Simulation summary

compound, space group, functional, result
monoclinic Fe2Pt4Pd3, C2/m, EAM (force field), Voigt–Reuss–Hill shear modulus 68.94 GPa; aggregate Young's modulus Y (VRH) 190.0 GPa; polycrystalline Poisson's ratio ν (Hill average) 0.378; v_L (polycrystal) 4.677 km s⁻¹; polycrystalline transverse sound velocity 2.072 km s⁻¹; Debye temperature (elastic) 289.4 K
tetragonal BaCoRhGe2, I-4m2, PET-OMat-S (machine-learned potential), Voigt–Reuss–Hill shear modulus 33.41 GPa; aggregate Young's modulus Y (VRH) 84.69 GPa; C11 118.5 GPa; C12 49.10 GPa; C13 45.63 GPa; C33 61.74 GPa